Task: estimate the r2SCAN+rVV10 result for SnCr₂Se₅ (space group No. 11).
Answer: ρ 5.74 g/cm^3, E_hull (compound itself excluded from the hull) 35 meV/atom, crystal binding energy relative to isolated atoms 3.71 eV atom⁻¹ and electronic DOS g(EF) 0.18 per eV per atom

Q: What does r2SCAN+U give for TiReO4 (space group I41md)?
A: The enthalpy of formation is -2.43 eV atom⁻¹.

Task: estimate the r²SCAN result for Mo₂ZnO₇ (space group No. 5).
Answer: V/N 12.7 Å3/atom

Q: What does r²SCAN give for a (100) slab of Sn₂AlInMn₈Mo₂Nb₂ (space group No. 123)?
A: The γ_surf is 1.54 J/m².

Task: estimate the r²SCAN result for Al₂Ni₂Si (space group No. 156).
Answer: ρ 5.13 g/cm^3, E_hull (compound itself excluded from the hull) -10 meV/atom, crystal binding energy relative to isolated atoms 4.83 eV atom⁻¹ and electronic DOS g(EF) 0.19 per eV per atom

Task: estimate the r2SCAN+rVV10 result for a (213̄1) slab of RhSc₃O₆ (space group No. 148) (remark: may be polar).
Answer: γ_surf 1.80 J/m²

Task: estimate the r²SCAN result for Re₂MoNaO₆ (space group No. 2) (ISPIN = 1).
Answer: enthalpy of formation -1.79 eV atom⁻¹

Q: What does r2SCAN+rVV10 give for GaInMn₃As₄ (space group No. 156)?
A: The enthalpy of formation is -0.37 eV atom⁻¹.

Task: estimate the r²SCAN result for MoAu₂PtO₆ (space group No. 15) (ISPIN = 1).
Answer: ρ 8.50 g/cm^3 and crystal binding energy relative to isolated atoms 4.47 eV atom⁻¹

Task: estimate the r2SCAN+rVV10 result for Cu₂AgAsO₄ (space group No. 112).
Answer: V/N 12.4 Å3/atom

Q: What does r2SCAN+rVV10 give for VBiSiO₆ (space group No. 7)?
A: The computed smallest valence-to-conduction band separation at the same k-point is 2.16 eV.

Q: What does r²SCAN give for FeCd₂TlLiS₄ (space group No. 156)?
A: The computed band gap is 0.74 eV.

Task: estimate the r²SCAN result for AuCaBaAs₂ (space group No. 12) (ISPIN = 1).
Answer: V/N 26.7 Å3/atom

Task: estimate the GW (G0W0 from HSE06) result for CdNa₄OF₄ (space group No. 129).
Answer: computed band gap 3.03 eV

Q: What does r²SCAN give for Mn₂Hf (space group No. 166)?
A: The ρ is 10.24 g/cm^3, the crystal binding energy relative to isolated atoms is 4.42 eV atom⁻¹ and the electronic DOS g(EF) is 0.641 per eV per atom.

Q: What does r2SCAN+rVV10 give for SnRh₂ZnO₆ (space group No. 12)?
A: The ρ is 6.75 g/cm^3, the E_hull (compound itself excluded from the hull) is 93 meV/atom and the crystal binding energy relative to isolated atoms is 4.71 eV atom⁻¹.

Task: estimate the r²SCAN result for ZnHfRuO6 (space group P321).
Answer: V/N 11.2 Å3/atom

Q: What does r2SCAN+rVV10 give for Rh₂Ga₃CuS₈ (space group No. 12) (ISPIN = 1)?
A: The V/N is 19.1 Å3/atom.

Task: estimate the r2SCAN+rVV10 result for MoV₂O₈ (space group No. 2).
Answer: ρ 3.85 g/cm^3, E_hull (compound itself excluded from the hull) 36 meV/atom and crystal binding energy relative to isolated atoms 5.84 eV atom⁻¹

Q: What does r²SCAN give for CuAsO₃ (space group No. 12)?
A: The enthalpy of formation is -1.00 eV atom⁻¹.

Task: estimate the HSEsol result for GaCuCs₂Cl₆ (space group No. 225).
Answer: V/N 24.3 Å3/atom

Q: What does r2SCAN+DMFT at 300 K with a fixed double counting, paramagnetic give for Pd₃Ni₂ (space group No. 164) (double counting: fixed, bands: r2scan, kelvin: 300)?
A: The PM-state E_gap (DMFT) is 0.0 eV, the largest long-time local moment (z component, paramagnetic DMFT) is 0.51 Bohr magnetons and the largest unscreened (instantaneous) local moment along one axis within DMFT is 1.05 Bohr magnetons.

Task: estimate the r²SCAN result for ordered FeGa₁.₅Al₂.₅ (space group No. 5).
Answer: enthalpy of formation -0.06 eV atom⁻¹

Q: What does r²SCAN give for a (010) slab of monoclinic copper germanium sulfide?
A: The γ_surf is 0.48 J/m².

Task: estimate the r²SCAN result for TiAlN (space group No. 164) (remark: the magnetic order is undecided).
Answer: net magnetic moment μ 0.15 μ_B/atom

Q: What does r2SCAN+rVV10 give for AuTiP (space group No. 6)?
A: The net magnetic moment μ is 0.00 μ_B/atom.

Q: What does r2SCAN+U+rVV10 give for Mo₂NiCl₈ (space group No. 12)?
A: The net magnetic moment μ is 0.00 μ_B/atom.

Task: estimate the r²SCAN result for BiBaSbSe₂ (space group No. 11).
Answer: enthalpy of formation -1.08 eV atom⁻¹

Q: What does r²SCAN give for AuPt₂Pd (space group No. 166) (remark: the magnetic order is undecided)?
A: The net magnetic moment μ is 0.15 μ_B/atom.

Task: estimate the r²SCAN result for Sc₃Ge (space group No. 62).
Answer: ρ 3.87 g/cm^3, E_hull (compound itself excluded from the hull) 56 meV/atom, crystal binding energy relative to isolated atoms 4.55 eV atom⁻¹ and electronic DOS g(EF) 0.55 per eV per atom

Task: estimate the r²SCAN result for PuNi3-type Fe₃Th.
Answer: ρ 10.13 g/cm^3, E_hull (compound itself excluded from the hull) 54 meV/atom, crystal binding energy relative to isolated atoms 4.93 eV atom⁻¹ and electronic DOS g(EF) 0.91 per eV per atom

Q: What does r2SCAN+U give for SnV₇B₈O₂₄ (space group No. 148)?
A: The ρ is 4.27 g/cm^3, the E_hull (compound itself excluded from the hull) is 11 meV/atom and the electronic DOS g(EF) is 0.22 per eV per atom.